Calculated properties

CuAlGeSe4 [#82]
functional: r²SCAN+rVV10 with independent particles and HSE06's gap, at 589 nm
Δn at 589 nm (for hν < direct E_g): 0.187
index of refraction at λ = 589 nm (if hν is below the direct bandgap): 3.28

Ta3W5 [#229]
functional: DFT (r2SCAN)
magnetization M: 0.00 μB per atom

spinel magnesium cobaltite(311), non-spin-polarized
functional: r²SCAN+U
remark: may be polar
surface energy σ: 2.48 J m-2

Ba7Sn3O2 [Cmmm]
functional: DFT (r2SCAN)
magnetization M: 0.00 μB per atom